DFT results

Crystal	Space group	System	Theory	Cell volume per atom [Å³/atom]
MnPd3Ni12	P4/mmm, no. 123	-	DFT (r2SCAN)	11.6
SrMgO4	C2	-	hybrid DFT (HSE06)	12.3
Ti5Co6Cu	Immm, no. 71	[001] axis strained uniaxially by +3%	hybrid DFT (HSE06)	12.5
FrRb2NbTe4	I-42m, no. 121	-	DFT (r2SCAN)	46.4
Ir3Pd2Cu	P-3m1, no. 164	pressurized to 3 GPa	vdW-DF-C09	13.7
Zr5Ru4Co	P4/mmm, no. 123	pressurized to 3 GPa	DFT (r2SCAN)	16.8
MgLa2CoO6	R-3	+1.6% uniaxial strain along [0001]	CHGNet 0.3.0 (machine-learned potential)	11.8
V4Pd5Pt3	C2, no. 5	+3% equibiaxial strain in (001)	PET-OMat-S (machine-learned potential)	15.0